Simulation summary

RPBE//rev-vdW-DF2 predicts that the surface reaction N2H4(ads) → 2 NH2(ads) on Ru(10-15) with 1.8 preadsorbed acetylacetonate ligands per nm² (1.69 nm² cell, acac: acetylacetonate) (remark: any barrier to entering the layer is left out) has an Ea,app (from the gas-phase reactant) of -0.87 eV.
r2SCAN+rVV10//rev-vdW-DF2 predicts that the reaction SiH3CH3* → SiH2CH3* + H* on Si-terminated tetragonal MoSi2(112) precovered with 6.5 Br per nm² (1.24 nm² cell) (remark: the same calculation in rev-vdW-DF2 missed its lab check on clean surfaces' barriers; the layer has a lower arrangement that the search missed; the surface itself rearranges; the layer rearranges into a higher form than its reference, and a lower one may exist) has an Ea,app (from the gas-phase reactant) of 0.82 eV.
rev-vdW-DF2 predicts that Mo(C6H6)2* → Mo(C6H6)* + C6H6* on Mo(110) precovered with 4.6 O atoms/nm² (periodic surface cell of 1.75 square nanometres) (remark: this method missed its lab check on clean surfaces' barriers; the path may rise further; any barrier to entering the layer is left out; only an estimate, as no saddle converged) has an Ea,app (from the gas-phase reactant) of -1.07 eV.
RPBE//rev-vdW-DF2 gives the elementary step SiH3N(C(CH3)(NCH3))(CH3)* → SiH3* + Me-amd* on the (0001) surface of cobalt (Me-amd: N,N'-dimethylacetamidinate) (remark: it probably has a faster way to split; only an estimate, as no saddle converged; a reactant or product has no intact minimum) an Ea,app (from the gas-phase reactant) of 0.44 eV.
RPBE//rev-vdW-DF2 gives conversion of the ring species cyclo[CH2CH2CH2CH2CH2CH2CH2CH2]* to cyclo[CH2CH2CH2CH2CH2CH2CH2CH]* with release of H* onto Pt(111) an Ea,app (from the gas-phase reactant) of 1.41 eV.
r2SCAN+rVV10//rev-vdW-DF2 gives the reaction Ir(MeCp)(cod)* → Ir(cod)* + (MeCp)* on Ir(211) precovered with 7.7 NH per nm² (1.82 nm² cell, cod: 1,5-cyclooctadiene) (remark: the same calculation in rev-vdW-DF2 missed its lab check on clean surfaces' barriers; any barrier to entering the layer is left out) an Ea,app (from the gas-phase reactant) of -0.97 eV.
RPBE//rev-vdW-DF2 predicts that AlI3* → AlI2* + I* on Cl-precovered, Al-terminated Al3Ti(110) (10.0 Cl/nm²) (periodic surface cell of 1.4 square nanometres) (remark: the layer has a lower arrangement that the search missed; the surface itself rearranges; may include a further rebuilding of the surface) has an Ea,app (from the gas-phase reactant) of 1.61 eV.
rev-vdW-DF2 predicts that the reaction Sc(N(CH3)2)3* → Sc(N(CH3)2)2* + N(CH3)2* on Al/Sc-terminated Al3Sc(111) precovered with 10.3 H per nm² (2.03 nm² cell) (remark: this method missed its lab check on clean surfaces' barriers) has an Ea,app (from the gas-phase reactant) of -1.17 eV and a transition-state energy relative to that on the clean surface, both referenced to the gas phase of 0.84 eV.
r2SCAN+rVV10//rev-vdW-DF2 gives the surface reaction HCl(a) → Cl(a) + H(a) over Si-terminated IrSi(011) (cell axes b < a < c) precovered by F at 12.7 per nm² (periodic surface cell of 1.57 square nanometres) (remark: the same calculation in rev-vdW-DF2 missed its lab check on clean surfaces' barriers; the layer has a lower arrangement that the search missed; the surface itself rearranges; counts from the reactant's rearranged layer; the search may have missed a lower arrangement of the layer; may include a further rebuilding of the surface; the layer is metastable; any barrier to entering the layer is left out; only an estimate, as no saddle converged; the top lies below the separated reactants or products) an Ea,app (from the gas-phase reactant) of -0.56 eV.
r2SCAN+rVV10//rev-vdW-DF2 predicts that the reaction Si3H8* → SiH3SiH2* + SiH3* on Si-terminated NbSi2(10-12) precovered with 6.5 Br per nm² (1.53 nm² cell) (remark: the same calculation in rev-vdW-DF2 missed its lab check on clean surfaces' barriers; the surface itself rearranges; the layer rearranges into a higher form than its reference, and a lower one may exist; only an estimate, as no saddle converged) has an Ea,app (from the gas-phase reactant) of 1.94 eV.
optB88-vdW//rev-vdW-DF2 predicts that the reaction Cu(hfac)(cod)* → Cu(cyclo[CCH2CH2CHCHCH2CH2CH])(hfac)* + H* on Al-terminated θ-CuAl2(001) precovered with 3.8 C2H5 per nm² (1.83 nm² cell, cod: 1,5-cyclooctadiene, hfac: hexafluoroacetylacetonate) (remark: the same calculation in rev-vdW-DF2 missed its lab check on clean surfaces' barriers; the barrier may be too high, as the path starts above the reactants' lowest state; the surface itself rearranges; the layer rearranges into a higher form than its reference, and a lower one may exist) has an Ea,app (from the gas-phase reactant) of -1.40 eV.
optB88-vdW//rev-vdW-DF2 predicts that the reaction Ti(N(CH3)2)2Cl2* → Ti(CH3NCH2)(N(CH3)2)Cl2* + H* on Si-terminated C54-TiSi2(111) precovered with 7.3 CH3 per nm² (periodic surface cell of 1.36 square nanometres) (remark: the same calculation in rev-vdW-DF2 missed its lab check on clean surfaces' barriers; the layer has a lower arrangement that the search missed; the surface itself rearranges; counts from the reactant's rearranged layer; may include a further rebuilding of the surface) has an Ea,app (from the gas-phase reactant) of 0.92 eV.
RPBE//rev-vdW-DF2 predicts that the reaction Al(C2H5)2(EtCp)* → Al(C2H5)2* + (EtCp)* on Al-terminated NiAl(100) has an Ea,app (from the gas-phase reactant) of -0.29 eV.
optB88-vdW//rev-vdW-DF2 gives the reaction Rh(C2H4)2(Cp)* → Rh(C2H4)2* + (Cp)* on Rh(111) precovered with 10.2 O per nm² (periodic surface cell of 1.57 square nanometres) (remark: the same calculation in rev-vdW-DF2 missed its lab check on clean surfaces' barriers; the barrier may be too high, as the path starts above the reactants' lowest state; DFT didn't follow the whole path) an Ea,app (from the gas-phase reactant) of 0.03 eV.
optB88-vdW//rev-vdW-DF2 predicts that the reaction NiCp(NO)* → Ni(Cp)* + NO* on Si-terminated NiSi2(111) precovered with 7.8 Cl per nm² (periodic surface cell of 1.15 square nanometres) (remark: the same calculation in rev-vdW-DF2 missed its lab check on clean surfaces' barriers; the surface itself rearranges; the layer rearranges into a higher form than its reference, and a lower one may exist; any barrier to entering the layer is left out; only an estimate, as no saddle converged) has an Ea,app (from the gas-phase reactant) of 0.38 eV.
RPBE//rev-vdW-DF2 predicts that the reaction Rh(CH2CHCH2)(CO)2* → Rh(CO)2* + CH2CHCH2* on Si-terminated MnP-type RhSi(011) (axes b < a < c) precovered with 20.2 Rh per nm² (periodic surface cell of 1.58 square nanometres) (remark: the surface itself rearranges; the top lies below the separated reactants or products) has an Ea,app (from the gas-phase reactant) of -2.59 eV and a transition-state energy relative to that on the clean surface, both referenced to the gas phase of -1.41 eV.
rev-vdW-DF2 gives the reaction Co(CH2CHCH2)(CO)3* → Co(CO)3* + CH2CHCH2* on Si-terminated CoSi2(111) precovered with 6.1 Co per nm² (1.49 nm² cell) (remark: this method missed its lab check on clean surfaces' barriers; the barrier may be far too high, as the path may not begin at the reactant's lowest pose; a lower path, on which other bonds change too, may exist; only an estimate, as no saddle converged) an Ea,app (from the gas-phase reactant) of -1.78 eV.
RPBE//rev-vdW-DF2 gives SiCl3N(CH3)2* dissociation to N(CH3)2* and SiCl3* on the Si termination of ZrSi2(021) (c < a < b setting) (remark: a lower path, on which other bonds change too, may exist; only an estimate, as no saddle converged) an Ea,app (from the gas-phase reactant) of 2.14 eV.
rev-vdW-DF2 gives the reaction Ru(dmbd)(CO)3* → Ru(dmbd)(CO)2* + CO* on Al-terminated RuAl(100) precovered with 1.9 CH3CH(CH2)CH3 per nm² (1.61 nm² cell, dmbd: 2,3-dimethylbutadiene) (remark: this method missed its lab check on clean surfaces' barriers; the saddle has no imaginary mode on a rigid slab; any barrier to entering the layer is left out) an Ea,app (from the gas-phase reactant) of -0.89 eV.
rev-vdW-DF2 predicts that the reaction CoCp2* → Co(cyclo[CCHCHCHCH])(Cp)* + H* on Co/Si-terminated CoSi(100) precovered with 2.6 N(CH3)2 per nm² (1.56 nm² cell) (remark: this method missed its lab check on clean surfaces' barriers; any barrier to entering the layer is left out) has an Ea,app (from the gas-phase reactant) of -0.67 eV.
r2SCAN+rVV10//rev-vdW-DF2 gives the reaction TiF4* → TiF3* + F* on Si/Ti-terminated Ti5Si3(0001) (remark: the same calculation in rev-vdW-DF2 missed its lab check; the saddle has no imaginary mode on a rigid slab; run without spin, with rev-vdW-DF2's change with spin added; the program warned about an electronic state) an Ea,app (from the gas-phase reactant) of -2.76 eV.
RPBE//rev-vdW-DF2 predicts that SiH3N(CH3)2* → SiH2N(CH3)2* + H* on the Si-terminated TaSi2(10-12) surface with 7.9 CH3O/nm² preadsorbed (periodic surface cell of 1.53 square nanometres) (remark: the layer has a lower arrangement that the search missed; the surface itself rearranges; counts from the reactant's rearranged layer; the top may be too high, as its layer is in a higher form than the reactant's; the search may have missed a lower arrangement of the layer; may include a further rebuilding of the surface) has an Ea,app (from the gas-phase reactant) of 2.95 eV.
RPBE//rev-vdW-DF2 predicts that RuCl4* → RuCl3* + Cl* on CsCl-type RuSi(110), Ru/Si termination, 7.2 CH3 per nm² precoverage (periodic surface cell of 0.97 square nanometres) (remark: the saddle has no imaginary mode on a rigid slab; the surface itself rearranges; the layer rearranges into a higher form than its reference, and a lower one may exist) has an Ea,app (from the gas-phase reactant) of 2.12 eV and a transition-state energy relative to that on the clean surface, both referenced to the gas phase of 4.12 eV.